DFT (PBEsol) run on K2SnGeCl6 in Pm, -0.75% biaxial strain in the (100) plane finished: calculated smallest direct gap = 2.864 eV
HSEsol run on PbSiP2 in P3m1, under biaxial strain of +1.6% in the (0001) plane, other dimensions fixed finished: calculated smallest direct gap = 1.385 eV